First-principles data

Calculations on an ordered monolayer of the thiol C12H26S (R-SH → RS* + H*, R = dodecyl, H* on a surface anion) on bare rutile TiO2(110) (5.23 molecules per nm², 2 per cell) with BEEF-vdW on rev-vdW-DF2 geometries (remark: not checked against measurements; sensitive to the slab's thickness; not every molecule is bonded to the surface; protons moved, so the layer isn't quite the equation's product) yield a reaction energy per molecule (from the uncoated surface and the gas, negative if favourable) of -1.02 eV. With HSE06, we obtain for O on N's site next to a vacancy of N in Si2N2O (Cmc21) (charge +1, spin 1/2, about C1 symmetry, nucleus: N with 3 Si at 1.71 to 1.74 Å, 4.7 Å from the atom with the most spin) (remark: this charge is never the stable one) a net p spin on the atom (in its PAW sphere) of 0.038 electrons. With RPBE ΔSCF on r2SCAN+rVV10 geometries, we obtain for a Cl atom (in ClP; bonded to P) of reacted PCl3 (split into ClP (on O and Ru) and 2 × Cl (on Ru)) on Ru(0001), with a quarter layer of O in hcp hollows (2×2) (coverage 0.99 per nm²) (remark: its lab check passed, but had no case like this; other products may be lower) a core-level Cl 2p3/2 binding energy (from the Fermi level, calibrated to one measured line) of 198.62 eV. With ωB97M-V//ωB97X-D3(BJ), we obtain for the gas-phase ion-pair formation e⁻ + SnCl2(NMe2)2 → SnCl(NMe2)2⁺ + Cl⁻ + e⁻ (remark: not checked against measurements; a ground state's spin is unsure) a thermochemical threshold energy at 0 K of 7.09 eV. Calculations on the complex formed by an O monovacancy and Al on the La site (VO–AlLa) in hexagonal lanthana (ground-state structure at each charge state q) with HSE06 (remark: not checked against measurements) yield a relaxation volume (charge 0) of -0.8 Å³, a slope of the formation energy with tensile biaxial strain in the (001) plane (charge 0) of 180 meV/%, a slope of the formation energy with tensile strain under uniaxial stress along [100] (charge 0, minimum over orientations) of 26 meV/% and a slope of the formation energy with tensile strain under uniaxial stress along [100] (charge 0, maximum over orientations) of 40 meV/%. Calculations on Ce-substituted Pca2₁ ZrO2, 18.8% of cation sites (at zero stress, single quasirandom Zr26Ce6O64 supercell without domain walls, tensor axes: 1 long axis, 3 along P (P = 0 in fluorite)) with LDA (remark: not checked against measurements) yield an elastic constant C44 of 74 GPa, an elastic constant C55 of 71 GPa and an elastic constant C66 of 100 GPa. With RPBE//rev-vdW-DF2, we obtain for the dissociation of adsorbed POF3 into adsorbed PF3 and O on Rh(211) (remark: not checked against measurements) a reaction energy (each species adsorbed separately) of -0.84 eV. Calculations on gaseous AlMe(AsH3) (name: (arsine)(methyl)aluminium) with CCSD(T)//ωB97X-D3(BJ) (remark: not checked against measurements) yield a vertical ionization energy of 7.28 eV and an adiabatic ionization energy of 6.82 eV. With HISS, we obtain for H_i near the Si3N4/GaN interfaces (polar faces of GaN) (inside the a-Si3N4 film, 0.9 Å from its boundary with nitrogen-face GaN(000-1) (interface no. 2), bonding partners 1 N at net charge +1, 1 Si at net charge -1) (remark: one site in one model; the same calculation in HSE06 missed its lab check) an effective correlation energy U (charge 0) of -3.52 eV. Calculations on Hf on the Al site (HfAl) in α-aluminum oxide (charge 0, spin 1/2, about C3 symmetry, nucleus: Al with 6 O at 1.86 to 2.00 Å, 2.78 Å from the atom with the most spin) with DD-PBE0 on HSE06 geometries (remark: the isotropic part lacks core polarization) yield an isotropic ²⁷Al hyperfine coupling a of -5.92 MHz and an axial ²⁷Al hyperfine coupling b (A∥ = a + 2b) of 1.09 MHz. Calculations on a Ga atom (neighbours O at 1.86, 1.93, 1.93 and 1.99 Å; nearest metal Ga at 2.90 Å; 1.85 Å from the defect) at an O vacancy (charge +1; the missing O was bonded to 3 Ga; nearest metals Ga at 1.8 Å, Ga at 1.8 Å, Ga at 2.8 Å, Ga at 3.1 Å and Ga at 3.6 Å) in amorphous Ga2O3 with HSE06 on r2SCAN geometries (remark: not checked against measurements; a learned potential made the glass; this method's Ga and In couplings were 30 to 70% too small in two measured radicals; the isotropic part lacks core polarization; this form is never the stable one in HSE06) yield an isotropic ⁶⁹Ga hyperfine coupling of 848 MHz, a principal ⁶⁹Ga hyperfine value (smallest in size) of 814 MHz, a principal ⁶⁹Ga hyperfine value (middle in size) of 816 MHz and a principal ⁶⁹Ga hyperfine value (largest in size) of 914 MHz. With binary-encounter-Bethe (BEB) theory on Hartree-Fock orbitals with an ωB97M-V threshold, we obtain for gaseous ZnH(OEt) (name: ethoxohydridozinc) (remark: not checked against measurements) a peak total electron-impact ionization cross section of 9.99 Å² and an electron energy at the peak of the ionization cross section of 84 eV. With RPBE//r2SCAN+rVV10, we obtain for a neutral Ge atom on Si's site in hydrogen-covered silicon (001)-2×1 surface with its in-plane lattice parameter changed by −3.0% (surface cell area 2.22 nm²) (remark: r2SCAN+rVV10 missed its lab check) a segregation energy from the ninth atomic layer to the sixth atomic layer (negative if favourable) of 0.00 eV. With r2SCAN+rVV10, we obtain for an In atom (bonded to 5 C) of gaseous (cyclopentadienyl)indium (InCp) (molecule in isolation) a bond length In-C of 2.61 Å. Calculations on the aqueous oxidation of the Ga-As bond of GaCl2(H2O)-AsH2 (a cluster model of GaAs) by Br2 (3 further explicit waters, etchant at 1 mol/L, multistep oxidation) with LC-ωPBE-D3(BJ)/SMD//B3LYP-D4 (remark: this method missed its lab check; the metal has fewer neighbors than in many solids, so may react far more easily than its film; the metal may hold too few waters; ωB97M-V's barriers on metals are below measured ones) yield a Gibbs energy barrier at 25 °C (largest rise from the reactants or any minimum reached first) of 118.3 kJ/mol and a log10 of the Eyring rate per bond in s⁻¹ (25 °C, 1 mol/L of etchant) of -7.9. With a mean-field microkinetic model on rev-vdW-DF2 (worse than guessing on published processes), we obtain for thermal (plasma-free) ALD of Mo on Mo(110), Mo(C6H6)(CO)3 + H2O chemistry (doses: 10 Pa for 2 s then 100 Pa for 10 s, with 5 s purges) (remark: this model missed its lab check; the model has no sink for the precursor's carbon, so any that stays limits growth; saturation is unsure, as dense layers rebuild the surface; no growth of Mo, with solid C favoured; that may be false, as this functional puts deposition too far uphill; not yet steady) a net Mo growth per cycle (200 °C) of 0.0080 atoms/nm².